Compound, Symmetry, Theory, Calculated band-gap energy [eV]
In4GaAlAs6, P3m1, revTPSS, 0.0
Mg2MoAs2F, P-6m2, DFT-PBE, 0.0